Computed values

Formula; System; Theory; Remark; Quadrupole coupling C_Q of ¹⁷O [MHz]
amorphous form of InGaZnO₄; "O atom (bonded to 1 In and 3 Zn; 3.80 Å from the defect) at an O vacancy (charge 0; the missing O was bonded to 3 In and 1 Ga; nearest metals In at 1.8 Å, In at 2.0 Å, In at 2.2 Å, Ga at 2.4 Å and Ga at 3.3 Å)"; HSE06 on r2SCAN geometries; "such values missed their lab check; a learned potential made the glass; the sign means little, as η is near 1"; -1.43